{"formula": "amorphous indium-gallium oxide (3:1 In:Ga)", "case": "Ga atom (bonded to 5 O; 2.51 Å from the defect) at interstitial H (charge -1; as a hydroxyl; nearest metals Ga at 2.4 Å, Ga at 2.5 Å, In at 2.7 Å, Ga at 2.8 Å and In at 3.0 Å)", "xc": "DFT-r2SCAN", "remark": "such values missed their lab check; a learned potential made the glass; it may ionize in a larger cell; metals trap two of the electrons, and in HSE06 such forms are almost never as stable as charge +1; includes a lasting rearrangement of the glass", "⁷¹Ga quadrupolar coupling constant C_Q [MHz]": 19.9, "asymmetry parameter η of the electric field gradient tensor": 0.40}
{"formula": "the gas-phase reaction SeI2 + NH3 → SeI(NH2) + HI", "xc": "transition-state theory on CCSD(T)//PBE0-D3(BJ)", "remark": "not checked against measurements; the barrier from the reactants' complex may be much higher", "log10 of the reaction frequency per molecule (s⁻¹) in 100 Pa of co-reactant at 200 °C": -5.4, "log10 of the reaction frequency per molecule (s⁻¹) in 100 Pa of co-reactant at 300 °C": -4.1, "log10 of the reaction frequency per molecule (s⁻¹) in 100 Pa of co-reactant at 400 °C": -3.1}